First-principles data

At the GW (G₀W₀@PBEsol) level, 4H-silicon carbide shows a calculated bandgap of 3.13 eV. Measurements on SiC (P63mc) find a band gap of 3.27 eV (4H, 298 K). At the DFT-LDA level, a 2D sheet of In5GaSe6 shows a calculated direct band gap of 1.766 eV. According to DFT (PBEsol), Mg5CuO6 (space group Cmmm) has a mass per unit volume of 4.186 g/cm3, a mean nearest-neighbour distance of 2.095 Å, an a of 4.201 Å, a b of 12.64 Å, a cell parameter along the c axis of 4.201 Å and a mean distance between the copper site and the 6 closest atoms of 2.110 Å. According to DFT (PBE), a 2D sheet of Sc4Se3Te3 has an electron affinity (EA) of 4.91 eV. According to DFT (PBE), HfZrN2 (space group P4/nmm, #129) has a volume per atom of 11.9 Å³ per atom. According to SevenNet-l3i5 (machine-learned potential), InAl3AsSb3 (space group R3m, #160) has a G_Hill of 17.01 GPa, a Hill-averaged Young's modulus of 45.53 GPa, a C11 of 70.19 GPa, a C12 of 34.73 GPa, a C13 of 33.25 GPa and a C33 of 80.97 GPa. At the TPSS level, MoPt (space group P-3m1) shows a density of states within about 0.2 eV of the Fermi energy of 1.060 states/eV per atom. At the DFT (PBEsol) level, FeSi-type manganese monosilicide shows a magnetization M of 0.46 Bohr magnetons per atom. In the lab, MnSi (P213) shows a saturation moment per atom of 0.2 μB (B20, spontaneous moment per Mn; helimagnetic in zero field).